DFT results

1. willemite-II Si3N4, neutral N-site vacancy (VN), 28-atom simulation cell, N-rich chemical potentials: DFT-LDA formation energy 6.21 eV
2. lanthanum indium germanide La3In2Ge (P-3m1), (10-10) facet, t_film = 14.0 Å: r2SCAN meta-GGA work function 3.05 eV
3. Nb-V-Mo compound Nb3V8Mo (P3m1), Ta at the Nb position (Ta_Nb) (next to 4 Nb and 12 V), 1 of 9 replaced: TM (remark: doubtful: it includes the strain energy of another functional's geometry) substitution energy -0.21 eV
4. ScClI2 (C2/m), 2D form, 2L: rVV10 electron affinity 4.30 eV